Simulation summary

Q: What does RPA@r2SCAN give for MgCePd2P2 [P-3m1]?
A: The ΔE_f is -1.05 eV/atom.

Task: estimate the r²SCAN result for MgTaRuCu [P4222].
Answer: ΔE_f -0.13 eV/atom

Task: estimate the r²SCAN result for Hf2MnIn [P4/mmm].
Answer: ΔE_f -0.15 eV/atom

Task: estimate the r²SCAN result for Mn₆PdPt₃Ni₄ [P1, #1] (remark: not the ground state).
Answer: ΔE_f -0.32 eV/atom

Q: What does r²SCAN give for AuInSTe [R3m, #160]?
A: The ΔE_f is -0.28 eV/atom.

Task: estimate the optB88-vdW result for ZrTaNbMoS₈ [Cm, #8] (remark: doubtful: it includes the strain energy of another functional's geometry).
Answer: ΔE_f -1.32 eV/atom

Task: estimate the vdW-DF result for Cs₂PtTe₂ [Immm, #71] (remark: doubtful: it includes the strain energy of another functional's geometry).
Answer: ΔE_f -0.90 eV/atom

Q: What does r2SCAN+D3(BJ) give for Li2MgZnF6 [P4/mmm]?
A: The ΔE_f is -2.98 eV/atom.

Q: What does BEEF-vdW give for InHCl₂ [P2₁/m, #11]?
A: The ΔE_f is -0.78 eV/atom.

Task: estimate the PET-OMat-S (machine-learned potential) result for WAu₃ [P6₃/mmc, #194].
Answer: ΔE_f 0.51 eV/atom

Q: What does LDA give for LaAuSi [P6₃mc, #186] (remark: doubtful: it includes the strain energy of another functional's geometry)?
A: The ΔE_f is -0.88 eV/atom.

Task: estimate the r²SCAN result for YPd₂Zn [Pmma, #51].
Answer: ΔE_f -0.71 eV/atom

Task: estimate the r²SCAN result for AuZn₅ [Amm2, #38].
Answer: ΔE_f -0.09 eV/atom

Q: What does MS-B86bl give for ordered In₀.₇₅Al₀.₂₅Sb [R-3m, #166] (remark: doubtful: it includes the strain energy of another functional's geometry)?
A: The ΔE_f is 0.02 eV/atom.

Task: estimate the MS2 result for Mg₆CuGa₂ [P-62m, #189] (remark: doubtful: it includes the strain energy of another functional's geometry).
Answer: ΔE_f -0.11 eV/atom

Q: What does r2SCAN+D3(BJ) give for In₃CuO [P4/mbm, #127]?
A: The ΔE_f is -0.14 eV/atom.

Task: estimate the RPA@r2SCAN result for Ti₆HfAl [P-6m2, #187].
Answer: ΔE_f -0.07 eV/atom

Task: estimate the r²SCAN result for Pb₃Sn₂Se₅ [I4/mmm, #139].
Answer: ΔE_f -0.57 eV/atom

Task: estimate the LDA result for SrLa2SnO6 [R3] (remark: doubtful: it includes the strain energy of another functional's geometry).
Answer: ΔE_f -3.09 eV/atom

Q: What does LDA give for B6NSb5 [Pmm2] (remark: doubtful: it includes the strain energy of another functional's geometry)?
A: The ΔE_f is 0.45 eV/atom.

Task: estimate the GGA-PBEsol result for PtPdRu₆Si₄ [Pm, #6].
Answer: ΔE_f -0.47 eV/atom

Task: estimate the r²SCAN result for ordered Ca₀.₅Ba₀.₅TiO₃ [P4mm, #99].
Answer: ΔE_f -3.40 eV/atom

Q: What does r²SCAN give for PbSrPBr [R3m, #160]?
A: The ΔE_f is -1.33 eV/atom.

Task: estimate the r²SCAN result for YCu₂Sn₂ [P4/nmm, #129].
Answer: ΔE_f -0.38 eV/atom